Simulation summary

Within DFT (PBE), a (0 1 0)-oriented orthorhombic NiGe surface [Pnma] (5.2 Å film) is found to have a surface energy σ of 1.37 J m⁻².
AlGaIn4N6 [Cm] was studied in DFT (PBEsol), where its calculated Eg (direct) equals 0.621 eV.
The (010) surface of SnPb2SiCGe3 [Amm2] (8.3 Å film) was studied in DFT (PBE) (remark: doubtful: it includes the strain energy of another functional's geometry), where its surface energy σ equals 0.70 J m⁻².
Within DFT (PBEsol), TaScO4 [C2/m] is found to have an atomic volume of 13.6 Å^3/atom.
Within r2SCAN meta-GGA, LuSc5Ta2O14 [C2] (remark: doubtful) is found to have an electron effective mass m* of 2.23 m_e.
a (0 1 0)-oriented Ga6NbTa surface [C2/m] (5.7 Å film) was studied in DFT (PBE), where its surface energy σ equals 1.49 J m⁻².
Within DFT (PBE), Li8Ge2SO7 [Pm] is found to have a highest phonon frequency at q = 0 for the cell used in the calculation of 707.8 1/cm and an energy relative to the composition-weighted average of Li4GeO4 and Li4GeS4 in their Cmcm forms of 47.92 meV atom⁻¹.
a (1 0 0)-oriented TiHfO4 surface [I-4m2] (5.9 Å film) was studied in HSE06 hybrid DFT, where its conduction band minimum below the vacuum level equals 3.58 eV.
a (0 1 0)-oriented W2TaTi surface [Cmm2] (9.0 Å film) was studied in DFT (PBE) (remark: doubtful: it includes the strain energy of another functional's geometry), where its surface energy σ equals 2.57 J m⁻².
Sn substituting for Sb (site 4 of 4) in Al5AsSb4 [R3m] (1 in 16) was studied in PBE+D3 (remark: doubtful: the moment doesn't fit the electron count, so bands are partly filled on this k-mesh), where its calculated energy separation between the highest filled and lowest empty states equals 0.000 eV.
Zn3Cd2Mg3S8 [Cmm2] was studied in DFT (PBEsol), where its electron effective mass m* equals 0.19 m_e.
Bi substituting for W (site 2 of 2) in VW3S8 [P-6m2] (11.1% Bi) was studied in DFT-LDA, where its density of states within about 0.4 eV of the Fermi energy equals 0.298 states/eV per atom, its spin polarization near the Fermi level equals -1.38 %, its net magnetic moment of the simulation cell (spin only) equals 0.249 μ_B and its maximum local spin moment equals 0.074 μ_B.
Ti2ZrN3 [I4/mmm] was studied in DFT (PBE), where its unit-cell edge length a equals 3.109 angstrom and its lattice parameter c equals 13.15 angstrom.
Sn substituting for Si in Al2BaSi2O8 [P-3] (1 in 6) was studied in DFT (PBEsol), where its unit-cell edge length a equals 5.355 angstrom, its lattice parameter c equals 7.910 angstrom, its mean distance between the dopant and its 4 nearest neighbours equals 1.930 angstrom and its change in cell volume per atom equals 2.870 %.
Within DFT (PBE), a neutral vanadium vacancy in VSi2 [P3112] (27-atom cell, Si-rich) is found to have a defect formation energy of 1.72 eV.
Within DFT (PBE), a neutral O vacancy (site 4 of 4) in GeSiO4 [P21] (24-atom cell, from the pure elements) (remark: doubtful: it includes the strain energy of another functional's geometry) is found to have a defect formation energy of 3.45 eV.
Within DFT-LDA, Pb substituting for Ga in Al2GaInO6 [R3] (1 in 4) is found to have a calculated widest band gap in the vicinity of the Fermi level of 1.363 eV and a calculated energy separation between the highest filled and lowest empty states of 0.000 eV.
A (11-20) film of CdSiAs2 (about 8 Å thick (on the ordered crystal's own axes), with P for the outermost As) was studied in PW91, where its conduction band minimum below the vacuum level equals 4.55 eV.
a (1 1 0)-oriented SnKCsCl6 surface [F-43m] (3.7 Å film) was studied in HSE06@PBE, where its conduction band minimum below the vacuum level equals 3.81 eV.
Zn2CdSe3 [P3m1] was studied in DFT (PBE), where its calculated widest band gap in the vicinity of the Fermi level equals 0.714 eV and its calculated energy separation between the highest filled and lowest empty states equals 0.714 eV.
a (0 1 0)-oriented SnZnNa2O4 surface [C2/m] (7.9 Å film) was studied in DFT (PBEsol), where its calculated band-gap energy equals 0.66 eV.
AgNa3O2 [R-3c] was studied in DFT (PBE) (remark: doubtful), where its electron effective mass m* equals 0.68 m_e.
ZrHfTi2O8 [P-1] was studied in HSE06 hybrid DFT (remark: doubtful: it includes the strain energy of another functional's geometry), where its energy relative to the composition-weighted average of ZrTi3O8 and ZrHf3O8 in their C2/m forms equals 6.418 meV atom⁻¹.
Within DFT (PBEsol), Ga2AlAs3 [P3m1] is found to have a heat of formation of -0.35 eV atom⁻¹.